Calculated properties

With r2SCAN+rVV10, we obtain for a (110)-oriented surface of SmCo4Sn6 (space group I-42m, no. 121) a surface energy σ of 1.27 J/m².
With r²SCAN, we obtain for a (103)-oriented surface of ThRuSi3 (space group I4mm, no. 107) a surface energy σ of 1.73 J/m².
With r²SCAN, we obtain for a (100)-oriented surface of ordered Cd0.2Zn0.8S (space group Cmc21, no. 36) a surface energy σ of 0.47 J/m².
With r²SCAN, we obtain for the (010) surface of TiNbSn (space group Cmcm) a surface energy σ of 1.03 J/m².
Calculations on a (130)-oriented surface of PtSnO4 (space group Cmmm, no. 65) with r²SCAN (remark: may be polar) yield a surface energy σ of 1.56 J/m².
With DFT-LDA, we obtain for a (10-17)-oriented surface of Ta2W5 (space group R-3m, no. 166) a surface energy σ of 3.49 J/m².
Calculations on a (10-11)-oriented surface of Lu2Rh3Ge (space group R-3m, no. 166) with r²SCAN yield a surface energy σ of 1.75 J/m².
Calculations on the (11-21) surface of GdMgGa (space group P-62m) with r²SCAN yield a surface energy σ of 1.12 J/m².